Calculations on the reaction MoF6 → MoF5* + F* (opening one of the surface's Si-N bonds) on β-Si3N4(0001) surface terminated with 6.0 Si-H and 6.0 NH groups per nm² (1.50 nm² cell) with rev-vdW-DF2//r²SCAN+rVV10 (remark: r2SCAN+rVV10 missed its lab check on barriers; includes a rearrangement of the surface; the adsorbed molecule has a nearly broken bond; the path was followed in a higher electronic state) yield a transition-state energy relative to the adsorbed state of 2.68 eV. With rev-vdW-DF2//r²SCAN+rVV10, we obtain for bis(ethylcyclopentadienyl)ruthenium adsorbed on a full inhibitor layer of (dimethylamino)trimethylsilane (bound by SiMe3(NMe2) → SiC5H14N* + ½ H2; 2.0 per nm²) on Cu(100) (clean surface) (1.01 nm² cell) (remark: not checked against measurements; crowded by its periodic images) an energy of molecular adsorption, with negative values meaning bound of -0.73 eV. With transition-state theory on HSE06-D3(BJ)//r²SCAN+rVV10, we obtain for HfCl4 adsorbed on a full inhibitor layer of benzoic acid (bound by PhCOOH + OH* → C7H5O2* + H2O; 3.4 per nm²), less one molecule per cell, on amorphous SiO2 with 4.1 OH per nm² (1.45 nm² cell, gas at 10 Pa) (remark: not checked against measurements; one patch of a glass that a learned potential made; the slab has a lower form; with estimated vibrations) a log10 of the equilibrium fractional coverage by the intact molecule at 250 °C, ignoring reactions of 0.0. With transition-state theory on optB88-vdW//r²SCAN+rVV10, we obtain for the reaction [C7H18NSi]* + Ru(EtCp)2 → EtCp* + [C7H18NSi]Ru(EtCp)* (Ru(EtCp)2 = bis(ethylcyclopentadienyl)ruthenium) at a full inhibitor layer of (diethylamino)trimethylsilane (bound by SiMe3(NEt2) → SiC7H18N* + ½ H2; 1.9 per nm²) on Ru(0001) (clean surface) (1.57 nm² cell, gas at 10 Pa) (remark: not checked against measurements; from a constrained structure, not a true saddle; with estimated vibrations) a log10(k/s⁻¹) from the adsorbed state at 250 °C of -33.5. With transition-state theory on r²SCAN+rVV10, we obtain for GaCl3 adsorbed on a full inhibitor layer of (dimethylamino)trimethylsilane (bound by SiMe3(NMe2) + H* → SiC3H9* + C2H7N; 2.5 per nm²), less one molecule per cell, on amorphous HfO2 with 6.7 OH per nm² (1.19 nm² cell) (remark: not checked against measurements; one patch of a glass that a learned potential made; with estimated vibrations) an Arrhenius E_des for intact molecular desorption at 250 °C of 1.95 eV, a lg(A/s⁻¹) for desorption of the undissociated molecule, T = 250 °C of 18.2, a log10 of the first-order rate constant for molecular desorption in s⁻¹ at 150 °C of -5.0, a log10 of the first-order rate constant for molecular desorption in s⁻¹ at 250 °C of -0.6 and a log10 of the first-order rate constant for molecular desorption in s⁻¹ at 350 °C of 2.4. Calculations on the reaction C4H7O* → C3H7* + CO* at a full inhibitor layer of butanal (bound by butanal → C4H7O* + ½ H2; 6.1 per nm²) on Co(0001) (clean surface) (1.47 nm² cell) with r²SCAN+rVV10 yield a Bader charge of the reacting Co atom at the transition state of 0.18 e. Calculations on the reaction [C6H6N]* + ZrCl4 → Cl* + [C6H6N]ZrCl3 at a full inhibitor layer of aniline (bound by aniline → C6H6N* + ½ H2; 4.5 per nm²) on bare TiN(100) slab (1.78 nm² cell, gas at 10 Pa) with transition-state theory on optB88-vdW//r²SCAN+rVV10 (remark: not checked against measurements; from a constrained structure, not a true saddle; the constraint may raise the top; with estimated vibrations) yield an Arrhenius activation energy referenced to the adsorbed state at 250 °C of 1.66 eV, a log10(k/s⁻¹) from the adsorbed state at 250 °C of -2.9 and a log10 of the fraction of impinging molecules that react at 250 °C of -17.3. Calculations on the reaction Hf(NMe2)4 → C8H23HfN4* + H* (by C-H scission; Hf(NMe2)4 = tetrakis(dimethylamido)hafnium) at a full inhibitor layer of tris(dimethylamino)(methyl)silane (bound by SiMe(NMe2)3 → SiC5H15N2* + C2H6N*; 1.3 per nm²) on bare W(110) (1.48 nm² cell, gas at 10 Pa) with transition-state theory on r²SCAN+rVV10 (remark: not checked against measurements; a product has no bond to the surface, and might desorb; an unconfirmed saddle; assumes that the H is carried off; the inhibitors move aside, over an unknown barrier; with estimated vibrations) yield a log10 of net reaction events per site per second at 150 °C, disregarding competing reactions of -15.7, a log10 of net reaction events per site per second at 250 °C, disregarding competing reactions of -14.0 and a log10 of net reaction events per site per second at 350 °C, disregarding competing reactions of -12.8. Calculations on the reaction Si-H* + RuO4 → Si-(RuO4·H)* on 4H-SiC(0001) surface with each outermost Si atom capped by a single H (0.98 nm² cell, gas at 10 Pa) with transition-state theory on rev-vdW-DF2//r²SCAN+rVV10 (remark: this method missed its lab check on sticking probabilities; on the hexagonally stacked one of this polytype's two terraces; with estimated vibrations) yield an Arrhenius activation energy referenced to the adsorbed state at 250 °C of 0.40 eV, a log10(k/s⁻¹) from the adsorbed state at 250 °C of 8.2, a log10(k_−1/s⁻¹) for the reverse step at 250 °C of -11.7 and a log10 of the fraction of impinging molecules that react at 250 °C of -5.4. Calculations on the reaction Mo(MeCp)(CO)2(NO) → Mo(MeCp)(CO)(NO)* + CO (Mo(MeCp)(CO)2(NO) = dicarbonyl(methylcyclopentadienyl)(nitrosyl)molybdenum) on a-MoO3 surface (4.1 OH nm⁻²) representing the native oxide of molybdenum (1.46 nm² cell) with optB88-vdW//r²SCAN+rVV10 (remark: not checked against measurements; one patch of a glass that a learned potential made; other bonds change too) yield an E(separated products) − E(separated reactants) of -0.05 eV. With r²SCAN+rVV10, we obtain for the reaction Mo(NtBu)2(NMe2)* + H2 → MoH(NtBu)2* + HNMe2 on wurtzite CoO(0001) with 5.7 bridging OH per nm² (a model of cobalt's native oxide), carrying the product of O-H* + Mo(NtBu)2(NMe2)2 → O-Mo(NtBu)2(NMe2)* + HNMe2 (1.40 nm² cell) (remark: the reference surface relaxed to a lower form) a zero-point energy correction to the transition-state energy relative to the separated reactants of 0.12 eV. Calculations on the reaction C3H9Si* → CH3* + C2H6Si* at a full inhibitor layer of (dimethylamino)trimethylsilane (bound by SiMe3(NMe2) → SiC3H9* + C2H6N*; 1.3 per nm²) on clean (001) surface of C54-TiSi2 (1.57 nm² cell) with transition-state theory on rev-vdW-DF2//r²SCAN+rVV10 (remark: r2SCAN+rVV10 missed its lab check on layers' densities and losses; the products may lie far above their lowest places; the slab has a lower form; with estimated vibrations) yield a log10(k_−1/s⁻¹) for the reverse step at 250 °C of 8.8. Calculations on MoCl5 adsorbed on hydroxylated hexagonal La2O3(0001), with 10.0 OH per nm² (1.20 nm² cell) with ωB97M-V//r²SCAN+rVV10 (remark: not checked against measurements; includes a rearrangement of the surface; the slab has a lower form; the surface has many forms, and lower ones may exist) yield an energy of molecular adsorption, with negative values meaning bound of -4.77 eV. With HSE06-D3(BJ)//r²SCAN+rVV10, we obtain for H2 adsorbed on Cu2O(100) with 5.6 bridging OH per nm² (a model of copper's native oxide), carrying the product of O-H* + Ru(dmpd)2 → O-Ru(dmpd)* + Hdmpd (1.43 nm² cell) (remark: not checked against measurements; a bond of the adsorbed molecule is much longer than in the gas; the precursor's own reaction is doubtful; the reference surface relaxed to a lower form) an energy of molecular adsorption, with negative values meaning bound of -0.10 eV. With transition-state theory on rev-vdW-DF2//r²SCAN+rVV10, we obtain for the reaction MoCl5 → MoCl4* + Cl* at a full inhibitor layer of aniline (bound by aniline → C6H6N* + ½ H2; 3.9 per nm²), less one molecule per cell, on molybdenum (110) surface with an ordered (2×1) oxygen adlayer in three-fold hollows at half-monolayer coverage (1.82 nm² cell, gas at 10 Pa) (remark: not checked against measurements; the adsorbed precursor is ionized, so this holds only at about one per cell; with estimated vibrations) a lg(rf / s⁻¹) per site, reverse reaction excluded, T = 400 °C of 4.1. Calculations on the reaction Si-H* + Ru(acac)2(CO)2 → Si-Ru(acac)(CO)2* + Hacac (Ru(acac)2(CO)2 = bis(acetylacetonato)dicarbonylruthenium) on Si(100)-(2×1), with one H on each dimer atom (2.36 nm² cell, gas at 10 Pa) with transition-state theory on optB88-vdW//r²SCAN+rVV10 (remark: r2SCAN+rVV10 missed its lab check on sticking probabilities; the saddle may be that of another motion) yield an Arrhenius activation energy referenced to the adsorbed state at 250 °C of 1.42 eV, a log10(k/s⁻¹) from the adsorbed state at 250 °C of -0.8, a log10(k_−1/s⁻¹) for the reverse step at 250 °C of 0.5 and a log10 of the fraction of impinging molecules that react at 250 °C of -13.0. With rev-vdW-DF2//r²SCAN+rVV10, we obtain for the reaction [C4H9S]* + HfCl4 → Cl* + [C4H9S]HfCl3 at a full inhibitor layer of butanethiol (bound by BuSH → C4H9S* + H*; 3.6 per nm²) on bare CoSi2(111) with the surface stacking sequence Si/Co/Si (1.10 nm² cell) (remark: not checked against measurements; from a constrained structure, not a true saddle) an apparent barrier (transition state vs. separated reactants) of 0.36 eV and a transition-state energy relative to the adsorbed state of 0.73 eV. Calculations on the reaction Mo(CO)6 → Mo(CO)5* + CO* on bare TiC(100) (1.21 nm² cell) with r²SCAN+rVV10 (remark: the saddle may be that of another motion) yield a Mo–C separation at the saddle point for the bond that breaks of 2.87 Å, a lower bound on the imaginary frequency of the transition state of 107 cm-1 and a zero-point energy correction to the transition-state energy relative to the separated reactants of 0.06 eV. With HSE06-D3(BJ)//r²SCAN+rVV10, we obtain for H2 adsorbed on a full inhibitor layer of trimethoxy(propyl)silane (bound by Si(nPr)(OMe)3 + H* → SiC5H13O2* + CH4O; 2.0 per nm²) on amorphous WO3 slab with a surface OH density of 4.1 per nm², modeling the native oxide on tungsten (1.46 nm² cell) (remark: r2SCAN+rVV10 missed its lab check on layers' densities and losses; one patch of a glass that a learned potential made) an energy of molecular adsorption, with negative values meaning bound of -0.07 eV. With HSE06-D3(BJ)//r²SCAN+rVV10, we obtain for the reaction O-H* + Ru(tmm)(CO)3 → O-Ru(CO)3(tmm·H)* (Ru(tmm)(CO)3 = tricarbonyl(trimethylenemethane)ruthenium) at a full inhibitor layer of (dimethylamino)trimethylsilane (bound by SiMe3(NMe2) + H* → SiC3H9* + C2H7N; 2.3 per nm²) on hydroxylated rutile SnO2(110) (4.7 terminal and 4.7 bridging OH per nm²) (1.29 nm² cell) (remark: not checked against measurements; from a constrained structure, not a true saddle; other bonds change too; sensitive to the slab's thickness) an apparent barrier (transition state vs. separated reactants) of 3.14 eV, a transition-state energy relative to the adsorbed state of 3.59 eV and a ΔETS = ETS(with inhibitor) − ETS(without inhibitor), best site on each surface of 2.49 eV. With transition-state theory on r²SCAN+rVV10, we obtain for tetrakis(dimethylamido)hafnium adsorbed on Si0.5Ge0.5(100) surface in which each Si–Ge dimer has OH on Si and H on Ge, with the OH alternating between the two sides of the row (1.22 nm² cell) (remark: not checked against measurements; one random arrangement of the alloy) a log10 of the first-order rate constant for molecular desorption in s⁻¹ at 150 °C of 11.7. With rev-vdW-DF2//r²SCAN+rVV10, we obtain for tetrakis(tert-butoxo)hafnium adsorbed on clean a-Al2O3 surface (1.11 nm² cell) (remark: this method missed its lab check on desorption; crowded by its periodic images; one patch of a glass that a learned potential made) an energy of molecular adsorption, with negative values meaning bound of -3.36 eV. With rev-vdW-DF2//r²SCAN+rVV10, we obtain for the reaction Ru(EtCp)2 → C14H17Ru* + H* (by C-H scission; Ru(EtCp)2 = bis(ethylcyclopentadienyl)ruthenium) on bare Ta(110) (1.23 nm² cell) (remark: r2SCAN+rVV10 missed its lab check on barriers; the adsorbed molecule has a nearly broken bond) a transition-state energy relative to the adsorbed state of 0.98 eV.